First-principles data

| Compound | Case | Method | Remark | ¹¹⁵In quadrupolar coupling constant C_Q [MHz] |
|---|---|---|---|---|
| a-InGaZnO4 (low density, 5.24 g/cc) | In atom (bonded to 5 O at 2.06 to 2.26 Å), melt-quench model no. 2, without defects | r2SCAN with semicore states | such values missed their lab check, which had only other elements; a learned potential made the glass | 242 |